a 3C-SiC crystal (F-43m) with 1.8×10²¹ germanium atoms per cubic centimeter incorporated on 3.7% of its carbon sites (neutral dopants in a periodic supercell, undoped r2SCAN lattice parameters, without SOC) was studied in LAK on r2SCAN geometries (remark: not checked against measurements), where its Ω_cell × rms electron–dopant matrix element M_kk′ for k and k′ 0.96 Å⁻¹ apart at 0.89 eV from the band edge equals 64 eV Å³.
Within LAK on r2SCAN geometries, an In atom (bonded to 4 O; 3.43 Å from the defect) at an O vacancy (charge 0; the missing O was bonded to 4 Zn; nearest metals Zn at 1.7 Å, Zn at 1.8 Å, Zn at 2.0 Å, Zn at 2.1 Å and Zn at 2.8 Å) in amorphous mixed oxide of indium, gallium and zinc in the atomic proportions 1:1:4 (remark: such values missed their lab check, which had only other elements; a learned potential made the glass) is found to have a ¹¹⁵In C_Q of -169 MHz.
Within HSE06 (relaxed in HSE06), interstitial H in amorphous In-Ga-Zn oxide (In:Ga:Zn = 3:2:1) (mean over samples, Fermi level at the conduction band minimum, against ½H2) (remark: a learned potential made the glass; the activation energy is too high, to judge by measurements) is found to have a formation plus migration energy for long-range diffusion, from the lowest-energy site, charge state +1 of 0.17 eV.
an isolated pair of neutral Ir and Pt atoms (lowest electronic state found, head-on collision, by centre-of-mass energy) was studied in scalar-relativistic r2SCAN (remark: not checked against measurements; lacks spin-orbit coupling, which matters here), where its r_min(E = 1 eV) equals 1.829 angstrom, its r_min(E = 3 eV) equals 1.770 angstrom, its r_min(E = 10 eV) equals 1.647 angstrom, its r_min(E = 30 eV) equals 1.472 angstrom, its r_min(E = 100 eV) equals 1.236 angstrom and its r_min(E = 300 eV) equals 1.011 angstrom.
The reaction Ru(tmm)(CO)3 → Ru(tmm)(CO)2* + CO* (Ru(tmm)(CO)3 = tricarbonyl(trimethylenemethane)ruthenium) at a full inhibitor layer of butanethiol (bound by BuSH → C4H9S* + ½ H2; 6.1 per nm²) on clean (111) surface of copper (in-plane cell area 1.48 nm²) was studied in rev-vdW-DF2//r2SCAN+rVV10 (remark: not checked against measurements; a structure isn't fully relaxed; a surface atom is drawn up, over an unknown barrier; from a constrained structure, not a true saddle; the inhibitors move aside, over an unknown barrier), where its TS energy relative to separated reactants equals 3.90 eV, its E_a from the adsorbed state equals 4.17 eV and its TS energy on the inhibited surface relative to that on the uninhibited surface, each at its best site equals 3.97 eV.
Within ωB97X-D3(BJ), gaseous c-C4HF7 (name: heptafluorocyclobutane) is found to have a minimum Hirshfeld atomic charge q(F) of -0.07 e, a maximum Hirshfeld partial charge among the F atoms of -0.06 e, a Hirshfeld charge on each C atom that bears no H of 0.11 e and a Hirshfeld partial charge on the CH unit of 0.10 e.
Within r2SCAN-D4//ωB97X-D3(BJ), the RuF₂⁻ + NH₂ channel of dissociative attachment to RuF₂(NH₂) in the gas phase (remark: not checked against measurements; a ground state's spin is unsure) is found to have a 0 K thermochemical threshold energy of 0.28 eV.
Within r2SCAN+rVV10 with HSE06 band edges, Mn in an interstitial position in rhombohedral germanium telluride (remark: a lower state may be missing; a further charge may be stable; this method missed its lab check) is found to have a max. stable charge state q of 2 e and a q_min (lowest stable charge state) of 0.00 e.
Within HSEsol, Fe replacing Si in α-quartz silica (P3₂21, No. 154) (ground-state structure at each charge state q) (remark: the supercell may bias an open shell's anisotropy; not checked against measurements) is found to have a formation energy sensitivity to equibiaxial tensile strain in the (001) plane for the defect with charge 0, ∂E_form/∂ε of -13 meV/%, a strain derivative of the defect formation energy for uniaxial stress along [100] (tensile strain positive), charge state 0, minimum over defect orientations of -11 meV/% and a highest slope of formation energy vs. tensile strain among defect orientations, uniaxial stress along [100], charge 0 of 6 meV/%.
the isolated neutral Mn–Sr diatomic system (state: lowest found, energy reference: free atoms) was studied in scalar-relativistic Hartree-Fock (remark: not checked against measurements), where its interaction potential at an internuclear distance of 2 Å equals 6.372 eV, its interaction potential at an internuclear distance of 2.2 Å equals 4.156 eV, its interaction potential at an internuclear distance of 2.4 Å equals 2.804 eV, its interaction potential at an internuclear distance of 2.6 Å equals 1.934 eV, its interaction potential at an internuclear distance of 2.8 Å equals 1.252 eV and its interaction potential at an internuclear distance of 3 Å equals 0.844 eV.
Within PBE0-D3(BJ)//ωB97X-D3(BJ), the gas-phase ion-pair formation e⁻ + FeO(OH)2 → Fe(OH)2⁺ + O⁻ + e⁻ (remark: not checked against measurements; the double hybrid and the other functionals disagree) is found to have a 0 K thermochemical threshold energy of 10.36 eV.
O replacing C in 4H-silicon carbide (4H polytype, charge +1, spin 1/2, on the hexagonal site of C, about Cs symmetry, nucleus: O with 3 Si at 1.83 to 1.85 Å, part of the defect, 2.6 Å from the atom with the most spin) was studied in r2SCAN on HSE06 geometries (remark: in a test radical the isotropic part was over 25% off the all-electron value), where its isotropic ¹⁷O HFCC equals -197 MHz and its ¹⁷O anisotropic hfi parameter (A∥ − a)/2 equals -8.60 MHz.